{"compound": "tetragonal Sr2RuN2", "space_group": "#139", "method": "r²SCAN", "remark": "without LO-TO splitting", "highest phonon wavenumber at q = 0 (without LO–TO splitting) [cm^-1]": 838}
{"compound": "NiAs-type ScTe", "space_group": "P63/mmc", "system": "-2% biaxial strain in the (11-20) plane", "experiment": "unstrained ScTe (NiAs type, P63/mmc): a = 4.13, c = 6.749 Å; unstrained ScTe (hexagonal, P63/mmc): density 5.65 g/cm³ (298 K)", "method": "r²SCAN", "length of lattice vector a [Å]": 4.098, "c [Å]": 6.785, "volumetric mass density [g/cm³]": 5.691, "mean nearest-neighbor separation [Å]": 2.917, "distance from scandium to the closest atom in its first coordination shell [Å]": 2.917, "longest center-to-vertex distance in the Sc coordination polyhedron [Å]": 2.939}
{"compound": "cubic Cs2RbRhCl6", "space_group": "#225", "system": "under +4.5% shear between [110] and [001]", "method": "LMBJ", "calculated minimum direct energy gap [eV]": 2.895}
{"compound": "orthorhombic CoPtB2", "space_group": "#38", "system": "at the lattice parameters of CoNiB2", "method": "r²SCAN", "lowest optical-branch frequency at the BZ center (negative for an imaginary mode) [cm^-1]": 257.5}
{"compound": "orthorhombic W6B3C", "space_group": "#38", "method": "r²SCAN+SOC", "E_f [eV atom⁻¹]": 0.0}
{"compound": "Y4ZrNbZn6", "space_group": "C2/m", "method": "r²SCAN", "Nb-site bond length averaged over the 8 nearest neighbours [Å]": 2.971}
{"compound": "Ta2V3Re", "space_group": "R-3m", "method": "MS-PBEl", "E_f [eV atom⁻¹]": -0.3}
{"compound": "monoclinic Ta2Se3", "space_group": "#11", "system": "(100) in-plane biaxial strain of +2.4%", "method": "PBEsol+SOC", "DOS within ~0.2 eV of E_F [states/eV per atom]": 0.435}
{"compound": "orthorhombic ZrTiNiSi3", "space_group": "#38", "method": "PET-OMat-S (machine-learned potential)", "bulk modulus K [GPa]": 128}
{"compound": "tetragonal Ga5P2As2Sb", "space_group": "#119", "method": "PET-OMat-S (machine-learned potential)", "shear modulus (VRH average) [GPa]": 37.19, "VRH Young's modulus [GPa]": 92.46, "elastic constant C11 [GPa]": 116.9, "elastic constant C12 [GPa]": 20.98, "elastic constant C13 [GPa]": 42.47, "elastic constant C33 [GPa]": 94.07}
{"compound": "BN", "space_group": "F-43m", "system": "+2.25% shear strain between [110] and [001]", "experiment": "unstrained BN (β, F-43m): band gap 6.27 eV (indirect)", "method": "LAK", "calculated band-gap energy [eV]": 5.4}
{"compound": "tetragonal PtCu3Al4", "space_group": "#123", "method": "r²SCAN", "DOS within ~0.2 eV of E_F [states/eV per atom]": 0.244}
{"compound": "cubic Ba2ZrTaO6", "space_group": "#225", "method": "GGA-PBEsol", "bulk modulus K [GPa]": 177}
{"compound": "hexagonal disilver telluride", "space_group": "#194", "experiment": "Ag2Te (hessite, P21/c): density 8.4 g/cm³", "method": "GGA-PBEsol", "volumetric mass density [g/cm³]": 8.793, "mean nearest-neighbor separation [Å]": 2.906, "length of lattice vector a [Å]": 5.033, "c [Å]": 5.912, "Ag-site bond length averaged over the 6 nearest neighbours [Å]": 2.906}
{"compound": "tetragonal MgHfRh4Zn2", "space_group": "#123", "method": "LDA", "DOS within ~0.2 eV of E_F [states/eV per atom]": 0.353}
{"compound": "tetragonal Rh2NiAl", "space_group": "#123", "method": "GGA-PBEsol", "bulk modulus K [GPa]": 232}
{"compound": "rhombohedral AgRhS2", "space_group": "#166", "method": "M06-SX", "calculated minimum direct energy gap [eV]": 2.662}
{"compound": "purple plague (gold dialuminide)", "system": "(111) plane strained biaxially by -1.5%, remaining dimensions unchanged", "method": "SCAN", "DOS within ~0.2 eV of E_F [states/eV per atom]": 0.285, "Fermi-surface average of v_F [10⁵ m/s]": 11.35, "ΔE vs. the undeformed cell [meV per atom]": 7.725, "⟨σ_∥⟩ (tension positive) [GPa]": -4.655}
{"compound": "orthorhombic manganese monotelluride", "space_group": "#36", "system": "(100) plane strained biaxially by +2.4%, remaining dimensions unchanged", "experiment": "unstrained MnTe (NiAs type, P63/mmc): ordered moment 5 μB (for Mn)", "method": "r²SCAN", "frequency of the highest optical mode at Γ in the computed cell [cm^-1]": 178.1, "largest on-site spin moment [Bohr magnetons]": 4.533, "ΔE vs. the undeformed cell [meV per atom]": 9.832, "⟨σ_∥⟩ (tension positive) [GPa]": 1.995}
{"compound": "Sn3Si2", "space_group": "Imm2", "method": "GFN1-xTB (tight binding)", "average volume per atom [Å^3/atom]": 29}
{"compound": "tetragonal HfTa2WO10", "space_group": "#99", "system": "under +5.4% shear between [110] and [001]", "method": "GGA-PBEsol", "calculated minimum direct energy gap [eV]": 2.056}
{"compound": "orthorhombic Zr4Pd4LiAg3", "space_group": "#44", "method": "HSE", "DOS within ~0.4 eV of E_F [states/eV per atom]": 0.339}
{"compound": "orthorhombic Co3Ga2B2", "space_group": "#65", "method": "GGA-PBEsol", "lowest optical-branch frequency at the BZ center (negative for an imaginary mode) [cm^-1]": 76.46}
{"compound": "tetragonal LaRu2GeP", "space_group": "#107", "system": "(001) in-plane biaxial strain of +1%", "method": "r²SCAN", "average volume per atom [Å^3/atom]": 18}